Formula; Symmetry; Case; Theory; Remark; Result; experimental value
K2NiO2; I4/mmm, tetragonal; -; r²SCAN; -; heat of formation -1.34 eV/atom; -
stannite copper zinc germanium sulfide(001) surface; -; -; r²SCAN; -; valence band maximum below the vacuum level 4.92 eV; -
fluorite-type manganese(II) fluoride; -; -; r²SCAN; -; heat of formation -2.86 eV/atom; MnF2 (P42/mnm): formation enthalpy = -189 kcal/mol (single crystal, 298 K)
Bi4O7(110) surface; P-1, triclinic; -; HSE06, as a correction to r²SCAN+rVV10; -; "ionization potential from the HSE06 hybrid functional 5.28 eV; hybrid-functional (HSE06) electron affinity at the most stable facet 3.10 eV"; -
KRh3O6; P63/m; (0001) surface; r²SCAN; -; adsorption energy E_ads of O at the r2SCAN level 3.38 eV; -
Ti3Fe2Co4GaGe2; P3m1; -; r²SCAN; -; heat of formation -0.42 eV/atom; -
WNiB; Pnma, orthorhombic; -; r²SCAN; -; "elastic shear modulus 177 GPa; Young's modulus 451 GPa"; -
Be2AsI; I-42d, tetragonal; -; r²SCAN; -; bulk modulus B 50 GPa; -
Na2CaHfTe4; P2/m, monoclinic; -; r²SCAN; -; volume 30.6 Å³ per atom; -
CsRh4Pd4Zn2As4; P4/mmm, tetragonal; -; r²SCAN+rVV10; -; heat of formation -0.55 eV/atom; -
Sr3ScAlN4; Pnna, orthorhombic; neutral vacancy on the nitrogen sublattice; r²SCAN+rVV10; -; change in total supercell magnetisation on introducing a vacancy 1 μB; -
Sr3Y2Mo3O6N6; I4_132, cubic; spin-paired calculation; r²SCAN; -; volume 15.3 Å³ per atom; -
LiTaW3Te2S6; P63/mmc; -; r²SCAN; -; total magnetic moment per atom 0.00 μ_B/atom; -
BaInAsTe; P21/c; -; r²SCAN+rVV10; -; "crystallographic density Dx 5.63 g/cm3; formation energy with respect to competing phases 218 meV per atom; cohesion energy 3.62 eV/atom"; -
Hf7O11N2; P1, triclinic; -; r²SCAN+rVV10; -; "crystallographic density Dx 10.64 g/cm3; formation energy with respect to competing phases 45 meV per atom; cohesion energy 7.87 eV/atom"; -
Mg2Mo3O8; P6_3mc, hexagonal; -; HSE; -; "calculated minimum direct band gap 3.04 eV; crystallographic density Dx 5.46 g/cm3"; -
MgFeO2; Amm2, orthorhombic; -; r²SCAN+U; -; total magnetic moment per atom 0.00 μ_B/atom; -
TiO(TeO3); Pnma, orthorhombic; -; HSE; -; calculated minimum direct band gap 4.17 eV; -
yttrium disilicate (Y2Si2O7); Fd-3m, cubic; -; r²SCAN; -; bulk modulus B 244 GPa; Y2Si2O7 (γ, P21/c): bulk modulus = 112 GPa (ceramic)
NiPt3Zn4; I4/mmm, tetragonal; -; r²SCAN; -; volume 13.6 Å³ per atom; -
ScRe4Ge2; P4_2/mnm, tetragonal; -; r²SCAN; -; heat of formation -0.22 eV/atom; -
Cs2Cu3Se4(001) surface; Fmmm, orthorhombic; slab: large; RPBE; relaxed again to a c axis 11% longer than its try's; "*OH adsorption energy ΔE from RPBE 0.71 eV; *OOH adsorption energy ΔE from RPBE 3.63 eV; difference in adsorption energies ΔΔE_ads(OH − OOH) at the RPBE level -2.91 eV"; -
Ca4Nb2O9; P2_1/c, monoclinic; -; HSE; -; calculated minimum direct band gap 4.66 eV; -
FeSi22O44(PO4); P1, triclinic; -; PBE0; the magnetic order is undecided; "largest site-resolved magnetic moment 3.82 μB; magnetization 0.06 T"; -